Ag on the Si site (AgSi) in beta-silicon carbide (3C polytype, charge 0, spin 3/2, about Td symmetry, nucleus: Si with 4 C at 1.88 to 1.89 Å, 5.34 Å from the atom with the most spin, mean of 12 alike) was studied in r2SCAN on HSE06 geometries (remark: the isotropic part lacks core polarization), where its isotropic hyperfine constant a(²⁹Si) equals 0.84 MHz and its A_dip(²⁹Si) (A∥ = A_iso + 2A_dip) equals -0.13 MHz.
The vacancy–Li complex (V_Si–Li_i) in diamond cubic silicon (charge +1, spin 1, about C3v symmetry, nucleus: Si with 3 Si at 2.35 to 2.36 Å, 3.93 Å from the atom with the most spin) was studied in r2SCAN on HSE06 geometries (remark: rough, as it's sensitive to the k-mesh; the isotropic part lacks core polarization), where its isotropic hyperfine constant a(²⁹Si) equals 5.29 MHz and its A_dip(²⁹Si) (A∥ = A_iso + 2A_dip) equals 6.40 MHz.
Sc on the Si site (ScSi) in β-silicon nitride (space group P6_3/m, No. 176) (charge 0, spin 1/2, about Cs symmetry, nucleus: Si with 4 N at 1.71 to 1.74 Å, 1.74 Å from the atom with the most spin, the higher in isotropic coupling's size of 2 such) was studied in r2SCAN on HSE06 geometries (remark: the isotropic part lacks core polarization), where its isotropic hyperfine constant a(²⁹Si) equals 23.9 MHz and its A_dip(²⁹Si) (A∥ = A_iso + 2A_dip) equals -0.16 MHz.
Co on the Hf site (CoHf) in hafnon (hafnium silicate) (charge 0, spin 5/2, about Cs symmetry, nucleus: Si with 4 O at 1.58 to 1.66 Å, 3.3 Å from the atom with the most spin) was studied in DD-PBE0 on HSE06 geometries (remark: the isotropic part lacks core polarization), where its isotropic hyperfine constant a(²⁹Si) equals 5.97 MHz and its A_dip(²⁹Si) (A∥ = A_iso + 2A_dip) equals -0.27 MHz.